DFT results

According to rev-vdW-DF2, Ti in place of one Mo atom 2.3 Å below the stepped Mo(321) surface has a height h of Ti above the top atoms of the bare surface of -2.34 Å, a Ti offset from the lattice site of 0.02 Å, a shortest Ti–Mo distance of 2.57 Å, a Bader charge on Ti of 1.06 e and a largest host-lattice atomic displacement u_max of 0.06 Å.
According to rev-vdW-DF2, Ti in place of one Si atom in the top plane of the Ru/Si-terminated CsCl-type RuSi(110) surface has a height h of Ti above the top atoms of the bare surface of 0.04 Å, a Ti offset from the lattice site of 0.04 Å, a shortest Ti–Ru distance of 2.63 Å, a shortest Ti–Si distance of 2.83 Å, a Bader charge on Ti of 1.28 e and a largest host-lattice atomic displacement u_max of 0.13 Å.
According to rev-vdW-DF2, Ti in place of one Cu atom in the top plane of the Cu(100) surface (remark: magnetic, but relaxed without spin) has a height h of Ti above the top atoms of the bare surface of 0.18 Å, a Ti offset from the lattice site of 0.18 Å, a shortest Ti–Cu distance of 2.59 Å, a Bader charge on Ti of 1.14 e and a largest host-lattice atomic displacement u_max of 0.05 Å.
At the rev-vdW-DF2 level, one titanium atom substituting for nickel in the uppermost plane of the nickel-terminated (100) face of delta-Ni2Si (indexed with b < a < c) shows a height h of Ti above the top atoms of the bare surface of 0.25 Å, a Ti offset from the lattice site of 0.27 Å, a shortest Ti–Si distance of 2.50 Å, a shortest Ti–Ni distance of 2.54 Å, a Bader charge on Ti of 1.16 e and a largest host-lattice atomic displacement u_max of 0.28 Å.
According to rev-vdW-DF2, substitutional Ti at a top-layer Si site of the Si-terminated Mo3Si(110) surface has a height h of Ti above the top atoms of the bare surface of 0.23 Å, a Ti offset from the lattice site of 0.23 Å, a shortest Ti–Mo distance of 2.66 Å, a Bader charge on Ti of 0.78 e and a largest host-lattice atomic displacement u_max of 0.09 Å.
According to rev-vdW-DF2, substitutional Ti at the Si site 1.4 Å below the Si-terminated (011) surface of MnP-type RhSi (indexed with b < a < c) has a height h of Ti above the top atoms of the bare surface of -1.52 Å, a Ti offset from the lattice site of 0.41 Å, a shortest Ti–Rh distance of 2.45 Å, a shortest Ti–Si distance of 2.68 Å, a Bader charge on Ti of 1.34 e and a largest host-lattice atomic displacement u_max of 0.42 Å.
According to rev-vdW-DF2, Ti substituting for one Ir atom 2.2 Å beneath the stepped Ir(211) surface has a height h of Ti above the top atoms of the bare surface of -2.18 Å, a Ti offset from the lattice site of 0.07 Å, a shortest Ti–Ir distance of 2.55 Å, a Bader charge on Ti of 1.45 e and a largest host-lattice atomic displacement u_max of 0.03 Å.
According to rev-vdW-DF2, Ti in place of one W atom 4.6 Å below the W(100) surface has a height h of Ti above the top atoms of the bare surface of -4.64 Å, a Ti offset from the lattice site of 0.00 Å, a shortest Ti–W distance of 2.72 Å, a Bader charge on Ti of 1.10 e and a largest host-lattice atomic displacement u_max of 0.02 Å.